Calculated properties

| Compound | Case | Theory | Kinetic energy of the ruthenium atom's motion normal to the surface at 132.71 fs into the trajectory [eV] | Kinetic energy of the ruthenium atom's motion normal to the surface at 177.47 fs into the trajectory [eV] | Kinetic energy of the ruthenium atom's motion normal to the surface at 234.12 fs into the trajectory [eV] |
|---|---|---|---|---|---|
| clean (10-10)-oriented ruthenium surface | recoil ejection of Ru from the surface, 17.2 eV recoil of the topmost Ru atom (8 Ru-Ru bonds to the surface) at 50° to the outward normal, random open azimuth, 0.92 nm² supercell, 0 K, one trajectory | r2SCAN molecular dynamics | 0.92 | 0.48 | 0.32 |